compound	system	method	remark	zero-field Pz of the mid-film structure (layered hexagonal reference) [μC/cm2]	D-field in the middle of the film [μC/cm2]	relative change in out-of-plane lattice spacing from bulk to film center at the same in-plane lattice [%]	mean out-of-plane polar cation–anion off-centring in the bulk material [angstrom]
Ru(0001)/w-Al₀.₆₇Sc₀.₃₃N(0001)/Ru(0001) junction in short circuit	8 cation planes thick, ordered alloy with zigzag chains of the rarer cation, hcp Ru strained to fit the film, abrupt single-domain model, with 1 N added for each outermost cation at its top interface, polarized away from the top interface	r2SCAN+rVV10	not checked against measurements	100.8	98.2	-0.6	0.50